Q: What does r2SCAN with spin-orbit coupling give for the yttrium gallium arsenide Y2GaAs in Cmcm?
A: The band gap calculated with r2SCAN including spin-orbit coupling is 0.00 eV.